Within r²SCAN, Al migration by the vacancy mechanism in Pd2Si [P-62m] (on Pd's site, paired with a vacancy of Pd) (remark: not checked against measurements; activation energies built on it missed their lab check) is found to have an E_m in the (001) plane of 1.04 eV, an E_m (3D), upper bound of 1.41 eV and a maximum saddle-point energy of the dopant-moving jumps, with the lowest dopant–vacancy pair as zero of 0.37 eV.

Within rev-vdW-DF2, diffusion of the interstitial N in bulk C54 TiSi2 (remark: the same calculation in r2SCAN missed its lab check) is found to have a migration energy of 0.86 eV.